When the recoil ejection of F from the surface of surface obtained by adding 8.9 F atoms per nm² to bare Al(110) (kick along the outward normal to the F atom, which has 1 F-Al bond to the surface and is outermost, 0.90 nm² cell at 0 K, one trajectory after a recoil of 8.492 eV) is calculated with r2SCAN molecular dynamics, the magnetic moment within the F's atomic spheres (at 6.02 fs) is 0.00 μB, the magnetic moment within the F's atomic spheres (at 13.06 fs) is 0.00 μB, the magnetic moment within the F's atomic spheres (at 20.13 fs) is 0.00 μB, the magnetic moment within the F's atomic spheres (at 30.59 fs) is 0.38 μB, the magnetic moment within the F's atomic spheres (at 43.24 fs) is 0.47 μB and the magnetic moment within the F's atomic spheres (at 57.59 fs) is 0.52 μB.